According to r²SCAN, LiCa3P2H (Pnma) has an absolute value of eQV_zz/h at the hydrogen nucleus of 0.0033 MHz and a position of the highest-frequency peak in the hydrogen NQR spectrum of 0.0031 MHz.
According to r2SCAN+U, Cs$_2$RbVOF$_5$ (I4mm) has an absolute value of eQV_zz/h at the rubidium nucleus of 1.73 MHz, a position of the highest-frequency peak in the rubidium NQR spectrum of 0.865 MHz, a zz component of the V electric-field-gradient tensor in its principal axis system of 0.78 ×10²¹ V/m², a η$_Q$(V) of 0.00, an absolute value of eQV_zz/h at the vanadium nucleus of 0.975 MHz and a position of the highest-frequency peak in the vanadium NQR spectrum of 0.209 MHz.
At the r²SCAN level, Ba(AsF$_6$)F (P-1) shows an absolute value of eQV_zz/h at the arsenic nucleus of 2.84 MHz and a position of the highest-frequency peak in the arsenic NQR spectrum of 1.42 MHz.
According to r2SCAN+rVV10, C$_{12}$H$_{34}$Cl$_2$N$_2$O$_2$ (P-1) has an absolute value of eQV_zz/h at the nitrogen nucleus of 0.173 MHz, a position of the highest-frequency peak in the nitrogen NQR spectrum of 0.139 MHz, a zz component of the Cl electric-field-gradient tensor in its principal axis system of -1.61 ×10²¹ V/m², a η$_Q$(Cl) of 0.17, an absolute value of eQV_zz/h at the chlorine nucleus of 3.19 MHz and a position of the highest-frequency peak in the chlorine NQR spectrum of 1.60 MHz.
According to r²SCAN, Mg2ZrZn4 (Immm) has an absolute value of eQV_zz/h at the zirconium nucleus of 42.5 MHz and a position of the highest-frequency peak in the zirconium NQR spectrum of 12.6 MHz.
According to r2SCAN+U, LaMgCrSnO$_6$ (Pc) has an absolute value of eQV_zz/h at the magnesium nucleus of 4.14 MHz, a position of the highest-frequency peak in the magnesium NQR spectrum of 1.20 MHz, a zz component of the Cr electric-field-gradient tensor in its principal axis system of 1.42 ×10²¹ V/m², a η$_Q$(Cr) of 0.37, an absolute value of eQV_zz/h at the chromium nucleus of 5.17 MHz and a position of the highest-frequency peak in the chromium NQR spectrum of 2.64 MHz.
According to r²SCAN, ScZr$_2$Co$_3$ (P4/mmm) has an absolute value of eQV_zz/h at the zirconium nucleus of 1.87 MHz and a position of the highest-frequency peak in the zirconium NQR spectrum of 0.562 MHz.
At the r²SCAN level, Ba$_2$MgPd$_3$As$_4$ (P-4m2) shows an absolute value of eQV_zz/h at the magnesium nucleus of 0.920 MHz and a position of the highest-frequency peak in the magnesium NQR spectrum of 0.276 MHz.